{"formula": "Si: silicon with 1 As and 2 C added, and 2 Si removed, structure 5c11dc", "xc": "PBEsol", "net change in energy since the start [eV]": -0.21}
{"formula": "GaN: GaN with 3 Be and 2 H added, and 3 Ga removed, in charge state −1, structure 667df3", "xc": "r2SCAN", "net change in energy since the start [eV]": -0.44}